antiperovskite Sr3BiN, temperature: 300, grain: 50, mass of: Sr, mass: 40.1 by Boltzmann equation in r2SCAN, with Sr's mass set to 40.1 -> wave-like tunneling fraction of the lattice thermal conductivity at 300 K from the Boltzmann transport equation in r2SCAN with the mass of one element altered 8.38 %, r2SCAN BTE 4ph share of heat-carrying phonon scattering at T = 300 K with mass substitution on one element 12.0 %, mean free path above which phonons carry half of the heat at 300 K (Boltzmann transport equation, r²SCAN, altered mass for one element) 4.9 nm, κL along a at 300 K (BTE, r2SCAN, one element's mass modified) 3.36 W m-1 K-1, phonon thermal conductivity along the b axis at T = 300 K from r²SCAN Boltzmann transport calculations with the mass of one atomic species modified 3.36 W m-1 K-1, κL along c at 300 K (r2SCAN BTE, mass of one atomic species changed) 3.36 W m-1 K-1
wurtzite magnesium telluride, temperature: 300, mass of: Te, mass: 32.0 by Boltzmann equation in r2SCAN, with Te's mass set to 32 -> wave-like tunneling fraction of the lattice thermal conductivity at 300 K from the Boltzmann transport equation in r2SCAN with the mass of one element altered 0.33 %, r2SCAN BTE 4ph share of heat-carrying phonon scattering at T = 300 K with mass substitution on one element 18.8 %, mean free path above which phonons carry half of the heat at 300 K (Boltzmann transport equation, r²SCAN, altered mass for one element) 134.9 nm, κL along a at 300 K (BTE, r2SCAN, one element's mass modified) 19.24 W m-1 K-1, phonon thermal conductivity along the b axis at T = 300 K from r²SCAN Boltzmann transport calculations with the mass of one atomic species modified 19.24 W m-1 K-1, κL along c at 300 K (r2SCAN BTE, mass of one atomic species changed) 19.40 W m-1 K-1
rhombohedral strontium indium nitride SrIn2N2 (R-3m, rhombohedral), temperature: 300, mass of: Sr, mass: 24.3 by Boltzmann equation in r2SCAN, with Sr's mass set to 24.3 -> wave-like tunneling fraction of the lattice thermal conductivity at 300 K from the Boltzmann transport equation in r2SCAN with the mass of one element altered 1.07 %, r2SCAN BTE 4ph share of heat-carrying phonon scattering at T = 300 K with mass substitution on one element 4.1 %, mean free path above which phonons carry half of the heat at 300 K (Boltzmann transport equation, r²SCAN, altered mass for one element) 65.6 nm, κL along a at 300 K (BTE, r2SCAN, one element's mass modified) 16.90 W m-1 K-1, phonon thermal conductivity along the b axis at T = 300 K from r²SCAN Boltzmann transport calculations with the mass of one atomic species modified 16.90 W m-1 K-1, κL along c at 300 K (r2SCAN BTE, mass of one atomic species changed) 13.27 W m-1 K-1
tetragonal Cu2MgSiTe4 (I-42m, tetragonal), temperature: 300, mass of: Mg, mass: 9.0 by Boltzmann equation in r2SCAN, with Mg's mass set to 9 -> wave-like tunneling fraction of the lattice thermal conductivity at 300 K from the Boltzmann transport equation in r2SCAN with the mass of one element altered 1.19 %, r2SCAN BTE 4ph share of heat-carrying phonon scattering at T = 300 K with mass substitution on one element 15.6 %, mean free path above which phonons carry half of the heat at 300 K (Boltzmann transport equation, r²SCAN, altered mass for one element) 105.8 nm, κL along a at 300 K (BTE, r2SCAN, one element's mass modified) 6.27 W m-1 K-1, phonon thermal conductivity along the b axis at T = 300 K from r²SCAN Boltzmann transport calculations with the mass of one atomic species modified 6.27 W m-1 K-1, κL along c at 300 K (r2SCAN BTE, mass of one atomic species changed) 5.23 W m-1 K-1
LiNbO3-type zinc tin trioxide (R3c, rhombohedral), temperature: 300, mass of: Zn, mass: 24.3 by Boltzmann equation in r2SCAN, with Zn's mass set to 24.3 -> wave-like tunneling fraction of the lattice thermal conductivity at 300 K from the Boltzmann transport equation in r2SCAN with the mass of one element altered 4.29 %, r2SCAN BTE 4ph share of heat-carrying phonon scattering at T = 300 K with mass substitution on one element 10.6 %, mean free path above which phonons carry half of the heat at 300 K (Boltzmann transport equation, r²SCAN, altered mass for one element) 56.5 nm, κL along a at 300 K (BTE, r2SCAN, one element's mass modified) 9.27 W m-1 K-1, phonon thermal conductivity along the b axis at T = 300 K from r²SCAN Boltzmann transport calculations with the mass of one atomic species modified 9.27 W m-1 K-1, κL along c at 300 K (r2SCAN BTE, mass of one atomic species changed) 10.46 W m-1 K-1
tetragonal ordered Mg0.5Hg0.25Zn0.25S (I-42m, tetragonal), temperature: 300, mass of: Hg, mass: 24.3 by Boltzmann equation in r2SCAN+rVV10, with Hg's mass set to 24.3 -> wave-like tunneling fraction of the lattice thermal conductivity at 300 K from the Boltzmann transport equation in r2SCAN with the mass of one element altered 2.89 %, r2SCAN BTE 4ph share of heat-carrying phonon scattering at T = 300 K with mass substitution on one element 20.6 %, mean free path above which phonons carry half of the heat at 300 K (Boltzmann transport equation, r²SCAN, altered mass for one element) 57.2 nm, κL along a at 300 K (BTE, r2SCAN, one element's mass modified) 8.02 W m-1 K-1, phonon thermal conductivity along the b axis at T = 300 K from r²SCAN Boltzmann transport calculations with the mass of one atomic species modified 8.02 W m-1 K-1, κL along c at 300 K (r2SCAN BTE, mass of one atomic species changed) 6.91 W m-1 K-1
wurtzite CdS (P63mc), temperature: 300, mass of: Cd, mass: 65.4 by Boltzmann equation in r2SCAN, with Cd's mass set to 65.4 -> wave-like tunneling fraction of the lattice thermal conductivity at 300 K from the Boltzmann transport equation in r2SCAN with the mass of one element altered 0.39 %, r2SCAN BTE 4ph share of heat-carrying phonon scattering at T = 300 K with mass substitution on one element 38.7 %, mean free path above which phonons carry half of the heat at 300 K (Boltzmann transport equation, r²SCAN, altered mass for one element) 137.2 nm, κL along a at 300 K (BTE, r2SCAN, one element's mass modified) 15.11 W m-1 K-1, phonon thermal conductivity along the b axis at T = 300 K from r²SCAN Boltzmann transport calculations with the mass of one atomic species modified 15.11 W m-1 K-1, κL along c at 300 K (r2SCAN BTE, mass of one atomic species changed) 16.82 W m-1 K-1
tetragonal Zn2GeSe4 (I-42m, tetragonal), temperature: 300, mass of: Zn, mass: 112.4 by Boltzmann equation in r2SCAN, with Zn's mass set to 112.4 -> wave-like tunneling fraction of the lattice thermal conductivity at 300 K from the Boltzmann transport equation in r2SCAN with the mass of one element altered 1.10 %, r2SCAN BTE 4ph share of heat-carrying phonon scattering at T = 300 K with mass substitution on one element 10.0 %, mean free path above which phonons carry half of the heat at 300 K (Boltzmann transport equation, r²SCAN, altered mass for one element) 109.1 nm, κL along a at 300 K (BTE, r2SCAN, one element's mass modified) 5.19 W m-1 K-1, phonon thermal conductivity along the b axis at T = 300 K from r²SCAN Boltzmann transport calculations with the mass of one atomic species modified 5.19 W m-1 K-1, κL along c at 300 K (r2SCAN BTE, mass of one atomic species changed) 7.53 W m-1 K-1